First-principles data

Formula  System  Method  Remark  Result
the aqueous cleavage of the Ge-H bond of GeH(GeH3)2-H (a cluster model of germanium) by NH3  3 further explicit waters, etchant at 1 mol/L, an alternative to the lowest path found, direct path with no adduct  PBE0-D3(BJ)/SMD//B3LYP-D4  this method missed its lab check; ωB97M-V's barriers for Ge and SiGe are far above those from measured etch rates  Gibbs energy barrier at 25 °C (largest rise from the reactants or any minimum reached first) 165.1 kJ/mol
aqueous-phase reaction of OH⁻ and N(CH3)4⁺ with the silicon cluster model SiH(SiH3)2-SiH3 that breaks the Si–Si bond  associative mechanism, 3 additional explicit waters, preformed etchant complex at 1 mol/L  ωB97M-V/SMD//B3LYP-D4  this method missed its lab check  Gibbs energy barrier at 25 °C (largest rise from the reactants or any minimum reached first) 52.0 kJ/mol; log10 of the Eyring rate per bond in s⁻¹ (25 °C, 1 mol/L of preassociated etchant) 3.7
GeH(GeH3)F-GeH3 + HO2⁻ reaction (aqueous Ge-Ge oxidation, cluster model of Ge)  3 additional explicit water molecules, 1 M etchant, stepwise oxidation  LC-ωPBE-D3(BJ)/SMD//B3LYP-D4  this method missed its lab check; ωB97M-V's barriers for Ge and SiGe are far above those from measured etch rates  Gibbs energy barrier at 25 °C (largest rise from the reactants or any minimum reached first) 112.7 kJ/mol; log10 of the Eyring rate per bond in s⁻¹ (25 °C, 1 mol/L of etchant) -7.0
Ge-Si bond breaking by HF2⁻(aq) in SiGe modeled as a GeH(SiH3)F-SiH3 cluster  1 M etchant, 3 more waters treated explicitly, associative channel  ωB97M-V/SMD//B3LYP-D4  this method missed its lab check; rough, as its top isn't a saddle; ωB97M-V's barriers for Ge and SiGe are far above those from measured etch rates  Gibbs energy barrier at 25 °C (largest rise from the reactants or any minimum reached first) 142.9 kJ/mol; log10 of the Eyring rate per bond in s⁻¹ (25 °C, 1 mol/L of etchant) -12.2; log10 of the second-order Eyring rate constant per bond in L mol⁻¹ s⁻¹ (25 °C, dilute limit) -12.2
SiGe cluster model Si(GeH3)F2-H undergoing Si-H oxidation by H2O2 in water  3 additional explicit water molecules, 1 M etchant, stepwise oxidation  r2SCAN-D4/SMD//B3LYP-D4  this method missed its lab check  Gibbs energy barrier at 25 °C (largest rise from the reactants or any minimum reached first) 31.8 kJ/mol; log10 of the Eyring rate per bond in s⁻¹ (25 °C, 1 mol/L of etchant) 7.2
Si–H oxidation in Si(SiH3)2F–H (Si model cluster) by HO2⁻(aq)  3 additional explicit water molecules, 1 M etchant, stepwise oxidation  DLPNO-CCSD(T)/CBS//B3LYP-D4 plus ωB97M-V/SMD solvation  this method missed its lab check  Gibbs energy barrier at 25 °C (largest rise from the reactants or any minimum reached first) 43.7 kJ/mol; log10 of the Eyring rate per bond in s⁻¹ (25 °C, 1 mol/L of etchant) 5.1
nucleophilic cleavage by F⁻ of the Si–N bond in the Si(NHSiH3)2(NH2)-NHSiH3 cluster model of Si3N4 in aqueous media  1 M etchant, 3 more waters treated explicitly, associative channel  PBE0-D3(BJ)/SMD//B3LYP-D4  this method missed its lab check; ωB97M-V's Si-N barriers are far below those from measured etch rates  Gibbs energy barrier at 25 °C (largest rise from the reactants or any minimum reached first) 83.0 kJ/mol; log10 of the Eyring rate per bond in s⁻¹ (25 °C, 1 mol/L of etchant) -1.7
aqueous cleavage of the Ge-Cl bond of Ge(OH)3-Cl by HF with H3O⁺  associative mechanism, 3 additional explicit waters, preformed etchant complex at 1 mol/L  LC-ωPBE-D3(BJ)/SMD//B3LYP-D4  this method missed its lab check  Gibbs energy barrier at 25 °C (largest rise from the reactants or any minimum reached first) 53.3 kJ/mol; log10 of the Eyring rate per bond in s⁻¹ (25 °C, 1 mol/L of preassociated etchant) 3.5
the aqueous cleavage of the Si-H bond of Si(GeH3)(OH)2-H (a cluster model of SiGe) by OH⁻  3 further explicit waters, etchant at 1 mol/L, an alternative to the lowest path found, associative path  ωB97M-V/C-PCM//B3LYP-D4  this method missed its lab check  Gibbs energy barrier at 25 °C (largest rise from the reactants or any minimum reached first) 45.2 kJ/mol
Si–N bond scission by aqueous HF/HCl in the SiN_x model cluster Si(NH2)3-NHSiH3  associative mechanism, 3 additional explicit waters, preformed etchant complex at 1 mol/L  PBE0-D3(BJ)/SMD//B3LYP-D4  this method missed its lab check; probably overstates the barrier, as another protonated group would leave first; ωB97M-V's Si-N barriers are far below those from measured etch rates  Gibbs energy barrier at 25 °C (largest rise from the reactants or any minimum reached first) 61.0 kJ/mol; log10 of the Eyring rate per bond in s⁻¹ (25 °C, 1 mol/L of preassociated etchant) 2.1
the aqueous oxidation of the Si-H bond of Si(OH)F2-H by peracetic acid  3 further explicit waters, etchant at 1 mol/L, an alternative to the lowest path found, multistep oxidation  PBE0-D3(BJ)/SMD//B3LYP-D4  this method missed its lab check  Gibbs energy barrier at 25 °C (largest rise from the reactants or any minimum reached first) 62.5 kJ/mol
cleavage of the Si–O bond by HCl in water for the Si(OH)3-OSiH3 cluster model of SiO2  associative mechanism, 3 additional explicit waters, preformed etchant complex at 1 mol/L  DLPNO-CCSD(T)/CBS//B3LYP-D4 plus ωB97M-V/SMD solvation  this method missed its lab check  Gibbs energy barrier at 25 °C (largest rise from the reactants or any minimum reached first) 86.9 kJ/mol; log10 of the Eyring rate per bond in s⁻¹ (25 °C, 1 mol/L of preassociated etchant) -2.4
acid attack by H3O⁺ on the phosphosilicate glass (PSG) model cluster SiF3-OPO(OH)2 in water with hydrolysis of the Si–O bond  1 M etchant, 3 more waters treated explicitly, associative channel  ωB97M-V/C-PCM//B3LYP-D4  this method missed its lab check; probably too high, as the hydronium must stay beside the bond  Gibbs energy barrier at 25 °C (largest rise from the reactants or any minimum reached first, even off the path) 37.9 kJ/mol; log10 of the Eyring rate per bond in s⁻¹ (25 °C, 1 mol/L of etchant) 6.1
reaction in which H2O2 in water oxidizes the germanium–silicon bond of the SiGe model cluster Ge(OH)2F-SiH3  3 additional explicit water molecules, 1 M etchant, stepwise oxidation  PBE0-D3(BJ)/SMD//B3LYP-D4  this method missed its lab check; ωB97M-V's barriers for Ge and SiGe are far above those from measured etch rates  Gibbs energy barrier at 25 °C (largest rise from the reactants or any minimum reached first) 72.9 kJ/mol; log10 of the Eyring rate per bond in s⁻¹ (25 °C, 1 mol/L of etchant) 0.0
Si-H scission by F⁻(aq) (SiGe model cluster: Si(GeH3)2(OH)-H)  microsolvated by 3 extra waters, 1 mol/L etchant, associative route, not the most favorable path found  ωB97M-V/C-PCM//B3LYP-D4  this method missed its lab check  Gibbs energy barrier at 25 °C (largest rise from the reactants or any minimum reached first) 77.1 kJ/mol
aqueous reaction Si(NH2)3-NHSiH3 + OH⁻ (Si–N scission, SiN_x cluster model)  microsolvated by 3 extra waters, 1 mol/L etchant, associative route, not the most favorable path found  ωB97M-V/SMD//B3LYP-D4  this method missed its lab check; ωB97M-V's Si-N barriers are far below those from measured etch rates  Gibbs energy barrier at 25 °C (largest rise from the reactants or any minimum reached first) 69.6 kJ/mol